Computed values

- reaction C2H4* → 2 CH2* on Si/Ti-terminated C54-TiSi2(131) (axes a < b < c): RPBE//rev-vdW-DF2 (remark: not checked against measurements) reaction energy E_rxn, non-interacting separate adsorbates -0.07 eV
- Cl(ads) as an atomic adsorbate on Si-terminated TaSi₂(101̄2): rev-vdW-DF2 shortest adsorbate-to-substrate Cl–Si bond distance 2.21 Å, shortest adsorbate-to-substrate Cl–Ta bond distance 2.62 Å
- one Cr atom on a free-standing octahedral (1T) PtS₂ monolayer missing one S atom from the upper face and a nearest S atom from the lower face: rev-vdW-DF2 on r2SCAN+rVV10 geometries (remark: the same calculation in r2SCAN+rVV10 missed its lab check; the empty opening is metastable; a lower state that displaces an atom of the sheet isn't counted) E_b at the lowest-energy site, relative to the free atom (positive = bound) 3.87 eV, energy of the lowest-energy site referenced to the adatom on the pristine sheet -1.99 eV
- monoclinic HfO₂ (No. 14), As in an interstitial position: r2SCAN with HSE06 band edges (remark: a lower state may be missing; an unsure finite-size correction; the host's gap may be too narrow) ε(+5/+3) − E_v 1.01 eV, E_c − ε(+5/+3) 4.68 eV, ε(+3/+1) − E_v 2.89 eV, E_c − ε(+3/+1) 2.80 eV
- the aqueous cleavage of the Si-O bond of SiF3-OH by water, 3 further explicit waters, in pure water, associative path: ωB97M-V/SMD//B3LYP-D4 (remark: this method missed its lab check; in ωB97M-V/SMD it lies below a neighboring minimum, so is no barrier from that side) ΔG of TS2 vs. separated reactants (H transfer, 25 °C) 3.8 kJ/mol
- neutral F atom interacting with a neutral Xe atom in vacuum, lowest-energy state found, zero impact parameter, as a function of c.m. collision energy: scalar-relativistic MP2 (remark: not checked against measurements) distance of closest approach r_0 at E = 1000 eV 0.4919 Å, distance of closest approach r_0 at E = 3000 eV 0.3239 Å
- Mo5 cluster adsorbed on monolayer WSe₂, lowest-energy structure found, unreacted with the surface: GGA-PBEsol (remark: the same calculation in r2SCAN+rVV10 missed its lab check; rests on an intact structure that is metastable against reacting with the surface) detachment energy of one atom to an isolated adatom 4.55 eV, energy required to break up into separate 3- and 2-atom clusters on the surface 4.75 eV
- amorphous In-Ga-Zn-O (In:Ga:Zn = 2:1:2), O atom (bonded to 2 In, 1 Ga and 1 Zn; 2.78 Å from the defect) at an O vacancy (charge 0; the missing O was bonded to 1 In, 1 Ga and 2 Zn; nearest metals Zn at 1.5 Å, Ga at 1.7 Å, In at 1.9 Å, Zn at 2.6 Å and Zn at 3.6 Å): LAK on r2SCAN geometries (remark: such values missed their lab check; a learned potential made the glass) oxygen-17 quadrupolar coupling C_Q -3.54 MHz
- AlN(0001) with 3/4 ML NH₂ and 1/4 ML NH₃ on the top-layer Al atoms, reaction N-H* + Ru(EtCp)(dmpd) → N-Ru(dmpd)* + EtCpH (Ru(EtCp)(dmpd) = (2,4-dimethylpentadienyl)(ethylcyclopentadienyl)ruthenium), cell footprint 1.00 nm²: ωB97M-V//r2SCAN+rVV10 (remark: r2SCAN+rVV10 missed its lab check on barriers; crowded by its periodic images; the polar slab has an unscreened field) E_a from the adsorbed state 3.64 eV, transition-state energy relative to the separated reactants 2.71 eV
- amorphous Ga-Zn oxide (Ga:Zn = 1:1), O atom (bonded to 2 Ga and 1 Zn; 1.93 Å from the defect) at interstitial H (charge -1; as a hydroxyl; nearest metals Zn at 2.5 Å, Ga at 2.6 Å, Zn at 2.6 Å, Zn at 2.6 Å and Zn at 2.6 Å): r²SCAN (remark: such values missed their lab check; a learned potential made the glass; it may ionize in a larger cell; metals trap two of the electrons, and in HSE06 such forms are almost never as stable as charge +1; includes a lasting rearrangement of the glass) oxygen-17 quadrupolar coupling C_Q 5.18 MHz, quadrupolar asymmetry parameter η_Q 0.22
- α-quartz SiO₂ (No. 154), oxygen divacancy, charge +1, spin 1/2, about C1 symmetry, nucleus: Si with 4 O at 1.58 to 1.81 Å, part of the defect, 4.85 Å from the atom with the most spin: r2SCAN on HSE06 geometries (remark: this charge is never the stable one; the isotropic part lacks core polarization) Fermi-contact hyperfine coupling a for silicon-29 0.09 MHz, axial component b of the ²⁹Si hyperfine tensor (A∥ = a + 2b) -0.17 MHz
- Ge (Fd-3m) doped with 1.85 at.% substitutional Sb (8.1×10²⁰ cm⁻³), neutral dopants on a regular lattice, r2SCAN cell of the dopant-free crystal, SOC off, L valley used for the CBM: LAK on r2SCAN geometries (remark: the same calculation in HSE06 missed its lab check) calculated shift in band-gap energy when the undoped host is given as many electrons, balanced by a uniform positive background charge -0.008 eV
- zinc blende SiGe, interstitial Br diffusion, an ordered alloy, path: the lowest for long-range travel, charge +1: r²SCAN (remark: a rival form or path lies close; an unconfirmed saddle; not checked against measurements) volume of migration, defined as +∂E_m/∂p 3.7 Å^3, dE_m/dε for in-plane biaxial strain, (001) plane (ε > 0 in tension, min. over orientations) -68 meV/%, rate of change of the diffusion barrier with equibiaxial tensile strain in the (001) plane, highest value over orientations 61 meV/%, lower limit over orientations of the slope of hopping barrier versus tensile strain, uniaxial loading along [110] -52 meV/%, max. dE_m/dε over orientations (uniaxial stress ∥ [110], tensile ε > 0) 64 meV/%
- the reaction Ni(iPr-amd)2* → Ni(CH3CH(CH3)NC(CH2)NCH(CH3)CH3)(iPr-amd)* + H* on Ni/Si-terminated NiSi(111) precovered with 2.6 Si per nm², 1.54 nm² cell, iPr-amd: N,N'-diisopropylacetamidinate: harmonic transition-state theory on RPBE//rev-vdW-DF2 (remark: may be too fast, as any rise to the separated fragments isn't counted) log10 of the reaction probability per gas-surface collision at 300 °C -27.7
- the gas-phase dissociative ionization e⁻ + TiCl4(AsH3) → TiCl4 + AsH3⁺ + 2 e⁻: ωB97M-V//ωB97X-D3(BJ) (remark: not checked against measurements) thermochemical threshold E_th(0 K) 9.73 eV
- KAu₃Sn₃ (No. 59), relaxed using the r2SCAN functional, a the shortest axis and c the longest: r2SCAN + spin-orbit coupling a-axis ρ₀λ figure of merit in the constant-mean-free-path approximation 18.3 ×10⁻¹⁶ Ω m², (ρ₀λ)_b, constant mean free path 30.0 ×10⁻¹⁶ Ω m², product of bulk resistivity and electron mean free path for current along c, with constant mean free path 19.8 ×10⁻¹⁶ Ω m², product of bulk resistivity and electron mean free path ρ_0λ (constant λ, conductivity averaged over directions) 21.6 ×10⁻¹⁶ Ω m²
- amorphous InGaZnO4 with 6.9 OH per nm², reaction HfCl4 → HfCl3* + Cl* at a full inhibitor layer of aniline (bound by aniline + OH* → C6H6N* + H2O; 4.3 per nm²), less one molecule per cell,, 1.16 nm² cell, gas at 10 Pa: transition-state theory on rev-vdW-DF2//r2SCAN+rVV10 (remark: not checked against measurements; from a constrained structure, not a true saddle; one patch of a glass that a learned potential made; the product can fall back, so it assumes a further step that takes 1 s; the slab has a lower form; with estimated vibrations) log10 of the net turnover frequency in s⁻¹ at 150 °C, neglecting competing reactions -4.7, log10 of the net turnover frequency in s⁻¹ at 250 °C, neglecting competing reactions -6.5, log10 of the net turnover frequency in s⁻¹ at 350 °C, neglecting competing reactions -7.7
- amorphous Al2O3 with 7.2 OH per nm², reaction Mo(cht)(CO)3 → Mo(cht)(CO)2* + CO (Mo(cht)(CO)3 = tricarbonyl(cycloheptatriene)molybdenum) at a full inhibitor layer of (dimethylamino)trimethylsilane (bound by SiMe3(NMe2) + H* → SiC3H9* + C2H7N; 2.7 per nm²), 1.11 nm² cell: HSE06-D3(BJ)//r2SCAN+rVV10 (remark: not checked against measurements; a spectator ligand has slipped on or left its metal; one patch of a glass that a learned potential made; the slab has a lower form) transition-state energy relative to the separated reactants 1.40 eV, E_a from the adsorbed state 2.27 eV, increase in TS energy caused by the inhibitor, relative to the uninhibited surface, each at its best site 1.13 eV, energy of the adsorbed products relative to the separated reactants 1.14 eV, reaction energy from the separated reactants to the separated products 1.16 eV
- diamond cubic Si, substitutional Au neighboring substitutional C, charge 0, spin 1/2, about Cs symmetry, nucleus: Au with 1 C at 2.23 Å and 3 Si at 2.47 to 2.52 Å, part of the defect, 2.52 Å from the atom with the most spin: HSE (remark: transition-metal guests' couplings missed their lab check; the orbital term is left out, and may be large) isotropic HFCC of gold-197 -39.9 MHz, gold-197 anisotropic hf parameter b (A∥ = a + 2b) 16.6 MHz
- a 2-atom W cluster on monolayer MoTe2, unreacted with the surface: r2SCAN+rVV10 (remark: this method missed its lab check; rests on an intact structure that is metastable against reacting with the surface) energy of the heaped or upright form less the flat-lying form 0.12 eV
- aqueous cleavage of the B-O bond of [B(OH)3-OSiH3]⁻ (a cluster model of borosilicate glass) by F⁻, explicit solvation by 3 extra waters, 1 molar etchant, dissociative channel: DLPNO-CCSD(T)/CBS//B3LYP-D4 plus ωB97M-V/SMD solvation (remark: this method missed its lab check; continuum solvation is poor at so high a charge) Gibbs free energy barrier at 25 °C (largest rise from the reactants or any preceding minimum) 67.7 kJ/mol, log10 of the reaction rate per bond in 1/s from the Eyring equation at 25 °C with 1 M etchant 0.9
- (111)[11̄0] symmetric tilt boundary of C11b-MoSi₂: RPBE (remark: not checked against measurements) γ_GB 1.834 J/m^2
- In adatom on suspended graphene containing a divacancy (DV), at the lowest-energy site: r2SCAN+rVV10 (remark: the spin state depends on the k-mesh) Hirshfeld-partitioned spin magnetization on In 0.15 μB, net magnetic moment (spin) 1 μB
- fcc Rh Σ13(510)/[001] STGB: r²SCAN (remark: this method missed its lab check) γ_GB 1.587 J/m^2, area-normalised excess volume 0.33 Å
- (111) surface of iridium with 25% of its fcc hollows occupied by oxygen in a 2×2 superstructure, C atom (bonded to 2 C and 2 Co) of intact adsorbed dicobalt hexacarbonyl tert-butylacetylene, surface coverage 0.98 nm⁻²: r2SCAN on r2SCAN+rVV10 geometries (remark: at best metastable, as a reacted form is lower) ground-state Bader charge of C -0.32 e, final-state Bader charge of C, including the core-hole charge -1.18 e, Bader electrons gained by the adsorbate upon core-hole creation (overestimates the charge transfer) 0.81
- cubic GaP, Cu substitutional on Ga, most favourable atomic arrangement for each defect charge: DD-r2SCAN (remark: not checked against measurements) defect relaxation volume for q = 0 -4.9 Å^3, min. slope of formation energy vs. (001) biaxial tensile strain across orientational variants of the defect, charge 0 -1 meV/%, largest (most positive or least negative) strain derivative of the formation energy among defect orientations, (001) biaxial tension, q = 0 48 meV/%, rate of change of the formation energy with uniaxial-stress tensile strain along [110], q = 0, lowest value over orientations -35 meV/%, strain derivative of the defect formation energy for uniaxial stress along [110] (tensile strain positive), charge state 0, maximum over defect orientations 34 meV/%
- RP Sr₂ZrO₄, film with 0% equibiaxial strain in the (001) plane, P42/ncm symmetry, Ruddlesden-Popper prototype cell axes, a ≤ b: PBEsol on r2SCAN+rVV10 geometries (remark: not checked against measurements) average BEC of Sr along a 2.35 e, mean strontium dynamical effective charge along the b axis 2.35 e, mean cc component of the Born effective charge tensor of Sr 2.63 e, average BEC of Zr along a 5.85 e, mean zirconium dynamical effective charge along the b axis 5.85 e, mean cc component of the Born effective charge tensor of Zr 4.98 e
- CH₃C(N)(O)N* → CH₃C(N)N* + O* on Cu(111): harmonic transition-state theory on optB88-vdW//rev-vdW-DF2 (remark: the same calculation in rev-vdW-DF2 missed its lab check on barriers) log10(k_f/s⁻¹) at 200 °C 11.7, log10(k_f/s⁻¹) at 300 °C 11.9, log10(k_f/s⁻¹) at 400 °C 12.1, log10 of the reverse rate constant in s⁻¹ at 300 °C, per site at unit coverages 0.4
- the intermediate in the aqueous cleavage of the Si-O bond of SiF2-O in the ring SiF2O(SiH2O)2 (a cluster model of strained SiO2) by HF, 3 further explicit waters, etchant at 1 mol/L, associative path; at this point: adduct: ωB97M-V/SMD//B3LYP-D4 Wiberg bond index (WBI) for the Si-O bond to the departing group 0.63, intrinsic atomic orbital partial charge on the central silicon atom 2.00 e, IAO charge on the leaving O -1.01 e
- the bcc Mo(110) / 55.2 O atoms per nm² / bcc Mo(110) junction, listed from the bottom up, close-packed rows parallel: LDA + Landauer transport (remark: the same calculation in r2SCAN missed its lab check on sharp joins of pure metals; an idealized interface; a lower structure may exist) resistance-area product 8.81 fΩ m², average electron reflection coefficient 91.4 %, conductance per area from the Landauer formula 0.1038 ×10¹⁵ S/m²
- abstraction SiHF₃(g) + H(g) → SiF₃(g) + H₂(g): ωB97M-V//ωB97X-D3(BJ) Δ_rH(298 K) -8.9 kJ/mol, reaction Gibbs energy Δ_rG at 100 °C and 1 bar -16.8 kJ/mol, reaction Gibbs energy Δ_rG at 200 °C and 1 bar -19.0 kJ/mol, reaction Gibbs energy Δ_rG at 300 °C and 1 bar -21.1 kJ/mol, reaction Gibbs energy Δ_rG at 400 °C and 1 bar -23.2 kJ/mol
- an isolated pair of neutral Y atoms, lowest electronic state found, relative to the separate atoms: scalar-relativistic LDA (remark: not checked against measurements) energy relative to the separated atoms at R = 0.7 Å 749.8 eV, energy relative to the separated atoms at R = 0.8 Å 474.3 eV, energy relative to the separated atoms at R = 0.9 Å 306.9 eV, energy relative to the separated atoms at R = 1 Å 200.5 eV, energy relative to the separated atoms at R = 1.1 Å 132.3 eV, energy relative to the separated atoms at R = 1.2 Å 87.67 eV